Computed values

With HSE06 on r2SCAN geometries, we obtain for N interstitial at the 90° Shockley partial dislocation in cubic Si in Fd3̄m (Burgers vector 1/6⟨112⟩, line along ⟨110⟩, glide plane (111), core structure: glide set, with the single-period reconstruction, one defect per 15.4 Å of line) (remark: the same calculation in r2SCAN missed its lab check) a binding energy to the dislocation (positive = attractive) at a Fermi level 0.1 eV above the VBM of 1.90 eV and a binding energy to the dislocation (positive = attractive) at a Fermi level 0.98 eV above the VBM of 2.47 eV.